r2SCAN run on Th-Sc compound ThSc2 (space group R-3m), (10-17) slab finished: E_vac − E_F = 3.20 eV
r2SCAN run on SrRu3O9 (strontium ruthenium oxide) (space group P21/m) finished: largest local moment = 1.02 μB, μ_0M_s = 0.00 T, unsigned degree of spin polarisation at E_F = 0.00 %
r2SCAN run on Mg-Hf compound MgHf2 (space group P63/mmc) finished: mean atomic volume = 22.6 Å3/atom
r2SCAN+rVV10 run on Sn5Se6 (tin selenide) (space group C2/m) finished: mean atomic volume = 27.2 Å3/atom